{"formula": "low-cristobalite SiO2 (101) facet terminated by single silanols at 4.9/nm²", "case": "C atom (in a molecule with no bond to the surface; bonded to 3 H and Si; one of 3 alike) of intact adsorbed trimethyl(pyrrolidino)silane, coverage 0.61 × 10¹⁴ cm⁻²", "xc": "PBEsol ΔSCF on r²SCAN+rVV10 geometries", "remark": "not checked against measurements", "core-level C 1s binding-energy shift (relative to C bonded to 3 H and Si in gaseous SiMe3(NC4H8)) [eV]": 0.00}
{"formula": "bare, unpassivated (001) surface of the monoclinic polymorph of HfO2", "case": "C atom (in CHO2; bonded to H and 2 O) of reacted HCOOH (split into CHO2 (on Hf) and H (on O)), coverage 0.95 × 10¹⁴ cm⁻²", "xc": "HSE06 ΔSCF on r²SCAN+rVV10 geometries", "remark": "not checked against measurements; the surface is metastable, as it has a lower form; other products may be lower; less sure, as electrons probably drifted into a level that the hole pulls down", "ΔBE(C 1s) vs. C bonded to H and 2 O in HCOOH(g) [eV]": -0.69}
{"formula": "bare Si(100), with buckled dimers (p(2×2))", "case": "C atom (bonded to 3 H and N; one of 4 alike) of intact adsorbed Hf(NEtMe)4, coverage 0.42 per nm²", "xc": "r²SCAN ΔSCF on r²SCAN+rVV10 geometries", "remark": "not checked against measurements", "C 1s core-level shift (CLS) vs. C bonded to 3 H and N in gas-phase TEMAH, averaged over 4 such atoms [eV]": 0.10, "ΔBE_initial(C 1s) vs. C bonded to 3 H and N in gas-phase Hf(NEtMe)4, 4-atom mean [eV]": 1.23, "final-state part of the C 1s binding-energy shift vs. the mean of 4 C atoms bonded to 3 H and N in gas-phase Hf(NEtMe)4 [eV]": -1.13}
{"formula": "bare 4H-SiC(11-20)", "case": "C atom (bonded to H and 2 C; one of 2 alike) of intact adsorbed aniline, coverage 0.93 per nm²", "xc": "r²SCAN ΔSCF on r²SCAN+rVV10 geometries", "remark": "not checked against measurements", "C 1s core-level shift (CLS) vs. C bonded to H and 2 C in gas-phase aniline, averaged over 2 such atoms [eV]": -0.28, "initial-state part of the C 1s shift (relative to C bonded to H and 2 C in gaseous aniline, a mean over 2 such atoms) [eV]": 1.38, "final-state (screening) part of the C 1s shift (relative to C bonded to H and 2 C in gaseous aniline, a mean over 2 such atoms) [eV]": -1.66}
{"formula": "hydroxylated monoclinic ZrO2(-111), with 4.5 bridging OH per nm²", "case": "C atom (bonded to 3 H and S) of intact adsorbed MeSO3H, coverage 0.75 per nm²", "xc": "r²SCAN ΔSCF on r²SCAN+rVV10 geometries", "remark": "not checked against measurements; at best metastable, as a reacted form is lower; a bond of the surface opens", "C 1s CLS (ref.: C bonded to 3 H and S in MeSO3H gas) [eV]": -1.66, "initial-state part of the C 1s shift (relative to C bonded to 3 H and S in gaseous MeSO3H) [eV]": -0.57, "final-state (screening) part of the C 1s shift (relative to C bonded to 3 H and S in gaseous MeSO3H) [eV]": -1.09}
{"formula": "hydroxylated wurtzite ZnO(0001), with 5.6 bridging OH per nm²", "case": "C atom (in C10H14InO4; bonded to H and 2 C; one of 2 alike) of the adsorbed product of the step O-H* + In(acac)3 → O-In(acac)2* + Hacac, coverage 0.92 per nm²", "xc": "HSE06 ΔSCF on r²SCAN+rVV10 geometries", "remark": "not checked against measurements; the slab has an unscreened polarization field; the product may have lower forms", "core-level C 1s binding-energy shift (relative to C bonded to H and 2 C in gaseous In(acac)3) [eV]": -1.43}
{"formula": "bare NiSi(010), in the setting Pnma, whose b is the shortest axis", "case": "C atom (bonded to H, 2 C and Zr; one of 5 alike) of intact adsorbed ZrCp(NMe2)3, coverage 0.44 per nm²", "xc": "RPBE ΔSCF on r²SCAN+rVV10 geometries", "remark": "not checked against measurements; the thin slab distorts; the surface is metastable, as it has a lower form; partly dissociated, with a bond stretched by over 18%; a charge-transfer final state, so the main line may lie higher", "core-level C 1s binding-energy shift (relative to C bonded to H, 2 C and Zr in gaseous ZrCp(NMe2)3, after adding the adsorbate-free surface's work function) [eV]": -0.37}
{"formula": "hydroxylated α-Al2O3(0001), with 15.3 bridging OH per nm²", "case": "C atom (in C4H10AlO; bonded to 2 H, O and C) of the adsorbed product of the step O-AlEt2* + H2O2 → O-AlEt(OEt)* + H2O (earlier: AlEt3 monomer binds at O-H and loses Et as C2H6), coverage 0.73 per nm²", "xc": "HSE06 ΔSCF on r²SCAN+rVV10 geometries", "remark": "not checked against measurements; the product may have lower forms", "shift in carbon 1s binding energy from that of carbon bonded to 3 H and one C in the gas-phase AlEt3 monomer [eV]": 0.16}